(100) spinel zinc gallium oxide surface (Fd3̄m, cubic) by r²SCAN+U -> E_surf 1.4 J/m^2
(110) Bi₂SnSr₂ surface (Immm, orthorhombic) by r2SCAN meta-GGA -> E_surf 0.5 J/m^2